Calculated properties

Task: estimate the r2SCAN+rVV10 result for I4/mmm In(001) on P21212 Pd7Se4(110), fit 4.
Answer: W_sep 2.19 J/m2, minimum atom–atom distance between film and substrate 2.61 Å and contact potential difference V_CPD -0.749 eV

Task: estimate the r2SCAN+rVV10 result for hexagonal MoSe2(0001) grown on cubic K2O(111).
Answer: W_sep 0.374 J/m2, minimum atom–atom distance between film and substrate 3.27 Å and interfacial dipole energy 2.35 eV